First-principles data

Calculations on Cd1 Cs2 O6 S1 Se1 [R3m, rhombohedral] (under 4.5 GPa) with r2SCAN yield a CBM effective mass of 0.71 m_e.
Calculations on WVS4 [P-6m2] with PBE+D3(BJ) yield an electronic DOS in a window of about ±0.2 eV centered on the Fermi energy of 0.307 states/eV per atom, a spin polarisation of the electronic states near the Fermi level of -36.99 % and a largest atomic spin magnetic moment of 0.691 μ_B.
With PBE, we obtain for TiTaO4 [P-4m2] a net magnetic moment μ of 0.2 μB/atom.
With SevenNet-0+D3(BJ) (machine-learned potential), we obtain for LaLuSc2O6 [Pm] a formation energy of -3.6 eV per atom.
Calculations on Nb1 O5 Ta1 [P2/m, monoclinic] with r2SCAN yield a formation energy of -3.0 eV per atom.
Calculations on La2 O7 Si2 [Fd-3m, cubic] (-2.4% strain along the [001] axis, no transverse cell relaxation) with PBE yield an energy difference ΔE with respect to the unstrained lattice of 6.482 meV/atom and an axial stress under uniaxial loading (tensile positive) of -7.518 GPa.
With rev-vdW-DF2, we obtain for Cr2 Se2 Te1 [R3m, rhombohedral] a net magnetic moment μ of 1.2 μB/atom.
Calculations on Mg4GeSiO8 [P3m1] (-0.8% uniaxial strain along [0001]) with PET-MAD-S 1.6 (machine-learned potential) yield an energy difference ΔE with respect to the unstrained lattice of 0.657 meV/atom and an axial stress under uniaxial loading (tensile positive) of -2.463 GPa.
With BLYP+D3(BJ), we obtain for Ga4 S1 Se3 [R3m, rhombohedral] a direction-averaged hole mass mh (harmonic mean) of 0.176 m_e, a Hill shear modulus of 26.12 GPa, an E_Hill of 64.90 GPa, a c11 of 96.57 GPa and a c12 of 23.71 GPa.
With LDA, we obtain for theta-Al2O3 (under biaxial strain of -1.6% in the (001) plane) a calculated smallest valence-to-conduction band gap at the same k-point of 5.085 eV. In experiments on unstrained Al2O3 (hR10, R-3c), the band gap is 8.7 eV (ceramic, >99% purity).
With PBE, we obtain for gamma′-Co4N (strained +2.25% in shear between [001] and [110]) a calculated Eg of 0.0 eV.
With PBE, we obtain for Na2LiInP2 [P-4m2] a CBM effective mass of 0.08 m_e.